HISS + transition-state theory with r2SCAN prefactors gives an O vacancy in amorphous In-Zn oxide (In:Zn = 1:2) (156-atom sample no. 7) (remark: a learned potential made the glass; not checked against measurements; the highest saddle's energy is only estimated) a log10 of the defect diffusivity in cm²/s, charge +2, 100 °C of -18.2, a log10 of the defect diffusivity in cm²/s, charge +2, 200 °C of -14.7, a log10 of the defect diffusivity in cm²/s, charge +2, 300 °C of -12.4 and a log10 of the defect diffusivity in cm²/s, charge +2, 400 °C of -10.8.
r2SCAN+rVV10 predicts that GaF$_{3}$ on the bare copper (111) surface (undissociated, 1.14 molecules/nm²) has an E$_{def}$(surface) of 0.07 eV, an adsorbate distortion energy of 1.56 eV, an interaction energy between the deformed adsorbate and the deformed surface of -3.45 eV, a change in nonlocal dispersion energy on adsorption of -0.30 eV, an adsorption-induced change in zero-point energy of 0.01 eV and an ω$_{max}$ of the adsorbate (harmonic) of 683 1/cm.
transition-state theory on HSE06-D3(BJ)//r2SCAN+rVV10 with a ωB97M-V cluster correction gives the reaction F* + H* → HF(g) (recombinative desorption) at two bonded surface atoms (Si-F and Ge-H) on otherwise H-covered Si(110) (1.25 nm² cell) (remark: r2SCAN+rVV10 missed its lab check on barriers; the products lie above the transition state) a decimal log of the per-second rate constant for surmounting the reaction barrier at 400 °C of -8.1, a decimal log of the per-second rate constant for surmounting the reaction barrier at 600 °C of -3.2, a decimal log of the per-second rate constant for surmounting the reaction barrier at 800 °C of -0.1 and a decimal log of the per-second rate constant for surmounting the reaction barrier at 1000 °C of 2.1.
rev-vdW-DF2 gives adsorbed atomic O on (111)-oriented iridium precovered with 1.2 × 10¹⁴ EtCp ligands/cm² (cell cross-section 1.61 nm^2) a shortest O-Ir distance (adsorbate O, surface Ir) of 2.05 Å.
r²SCAN predicts that chromium incorporated on the hafnium sublattice ($\mathrm{Cr_{Hf}}$) in HfZrO$_{4}$ (HZO) in Pc (ordered alloy, ground-state structure in each charge state) (remark: not checked against measurements) has a charge-state transition level (0/-) referenced to the VBM of 1.32 eV, a pressure coefficient of ε(0/-1) − E$_{V}$ of 11 meV/GPa and a pressure coefficient of the (0/-1) transition level relative to the conduction band, as depth below the CBM of 2 meV/GPa.
harmonic transition-state theory on optB88-vdW//rev-vdW-DF2 predicts that surface decomposition of Rh(CH$_{2}$CHCH$_{2}$)* to Rh* + CH$_{2}$CHCH$_{2}$* over Rh(111) (remark: the same calculation in rev-vdW-DF2 missed its lab check on barriers) has a log10 k$_{f}$(200 °C) in s⁻¹ of 8.1, a log10 k$_{f}$(300 °C) in s⁻¹ of 8.8, a log10 k$_{f}$(400 °C) in s⁻¹ of 9.2 and a log10 of the backward rate constant in site⁻¹ s⁻¹ at 300 °C and unit coverages of 10.5.
RPBE//r2SCAN+rVV10 gives the reaction Ga(CH3)3(g) + H* → Ga(CH3)2* + CH4(g) (exchange with a surface group; the molecule's C atom bonds to the surface group's H atom, and the rest of the molecule stays on the surface) at a surface Al atom on hydrogen-terminated AlN(0001) surface (H on 3 of every 4 surface atoms, 1.00 nm² slab cell) (remark: not checked against measurements; other bonds change too; the product isn't quite the equation's) a reaction energy from separated reactants to separated products of 0.58 eV, a reaction energy from separated reactants to adsorbed products, before desorption of 0.65 eV and a ΔE$_{des}$ of the gaseous product of -0.08 eV.
rev-vdW-DF2 predicts that interstitial phosphorus just below the silicon-terminated (111) surface of C54-phase TiSi$_{2}$ (axes a < b < c, 1.5 P atoms/nm², most stable site up to 2.15 Å deep) (remark: the clean surface is partly reconstructed; a host atom moved far off its site; metastable, as a structure with a displaced host atom lies over 1 eV lower) has a largest host-lattice atomic displacement u$_{max}$ of 1.43 Å and a host-lattice strain energy of 2.64 eV.
r²SCAN predicts that a Ga atom (neighbours O at 1.82, 1.84, 1.87 and 1.88 Å; nearest metal Ga at 2.91 Å; 4.51 Å from the defect) at an O vacancy (charge +1; the missing O was bonded to 4 Ga; nearest metals Ga at 1.7 Å, Ga at 2.1 Å, Ga at 2.2 Å, Ga at 2.3 Å and Ga at 3.3 Å) in amorphous Ga$_{2}$O$_{3}$ (a-Ga$_{2}$O$_{3}$) (remark: a learned potential made the glass; this form is never the stable one in HSE06) has an integrated s spin density within the atom's PAW sphere of 0.003 electrons, a p-orbital spin population in the atom's PAW sphere of 0.004 electrons and a d-projected spin population within the atomic PAW sphere of 0.002 electrons.
scalar-relativistic r2SCAN predicts that an isolated pair of neutral Ti and Y atoms (lowest electronic state found, spin-unrestricted) has a spin-squared expectation value ⟨S²⟩ at 1.2 Å of 3.76, a spin-squared expectation value ⟨S²⟩ at 1.3 Å of 3.76, a spin-squared expectation value ⟨S²⟩ at 1.4 Å of 3.77, a spin-squared expectation value ⟨S²⟩ at 1.5 Å of 0.76, a spin-squared expectation value ⟨S²⟩ at 1.6 Å of 0.77 and a spin-squared expectation value ⟨S²⟩ at 1.8 Å of 0.77.
ωB97M(2)//PBE0-D3(BJ) gives the gas-phase reaction Zn(hfac)2 → Zn(hfac) + hfac (hfac: hexafluoroacetylacetonato) (remark: not checked against measurements) a bond dissociation enthalpy (BDE) at 298 K of 440.2 kJ mol⁻¹.
PBEsol predicts that Al_5 cluster on the clean Ta-terminated θ-TaN(0001) surface (lowest-lying isomer found, unreacted with the support) (remark: the same calculation in r2SCAN+rVV10 missed its lab check; a larger cell may hold a lower, longer shape) has an E$_{b}$/n relative to isolated adatoms (positive = attractive) of 0.54 eV, a ΔE for detaching one adatom to infinite separation on the surface of 1.09 eV, a ΔE per atom relative to bulk metal of -0.81 eV, a binding energy per atom relative to free atoms (positive = bound) of 4.62 eV and an E$_{frag}$ (3 + 2 atoms, fragments adsorbed) of 1.18 eV.